First-principles data

Formula  Symmetry  Theory  Remark  Maximum zone-center phonon frequency (no LO-TO splitting) [cm^-1]
LaLiP2Sn  Pmmm  PET-OMAD-S (machine-learned potential)  without LO-TO splitting  322